DFT results

With PBEsol ΔSCF on r2SCAN+rVV10 geometries, we obtain for a W atom (bonded to 6 C, and to W of the surface) of intact adsorbed W(CO)6 on clean W(110) (surface coverage 0.88 nm⁻²) (remark: its lab check passed, but had no case like this; partly dissociated, with a bond stretched by over 18%; at best metastable, as a reacted form is lower; less sure for a transition metal in a compound) a W 4f7/2 core-level binding energy (CLBE, Fermi-level reference, aligned to one measured peak) of 31.45 eV and a W 4f7/2 BE shift from the substrate signal of 0.06 eV.